Task: estimate the r²SCAN+rVV10 result for tetragonal CaIrN in P4<sub>2</sub>/mmc, No. 131.
Answer: volume 16.3 Å³ per atom